First-principles data

SrMg2Pt [No. 160], In at the Mg position (site 2 of 2), 25% In; LDA; density of states N(E) averaged over approximately E_F ± 0.4 eV: 0.538 states/eV per atom
Ga3P2As (100) surface [No. 12], 11.8 Å film; OFR2; VBM depth below vacuum: 4.65 eV
Ba2Mg2Ga [No. 2], Al at the Ga position, 1 in 6; HSE06; substitution energy E_sub: 0.43 eV
Co4PtAl5 [No. 123]; BLYP; density of states N(E) averaged over approximately E_F ± 0.4 eV: 0.421 states/eV per atom
Ra2CuPoO6 [Fm-3m], Se substituting for Po, 1 in 4; PBEsol (remark: doubtful); substitution energy E_sub: 0.42 eV
BiSb11Te12 [Pm], close pair; HSE06+D3(BJ) (remark: doubtful: it includes the strain energy of another functional's geometry); energy of the pair relative to the two isolated defects: -0.004 eV
SrSc2In3 (101) surface [No. 123], 3.5 Å film; PBEsol; density of states N(E) averaged over approximately E_F ± 0.2 eV: 1.527 states/eV per atom
ScInGaN3 [No. 156], Zr at the Sc position (site 2 of 2), 1 in 6; PBEsol (remark: doubtful); M_tot per cell: 0.171 Bohr magnetons; maximum spin magnetic moment on a single atom: 0.013 Bohr magnetons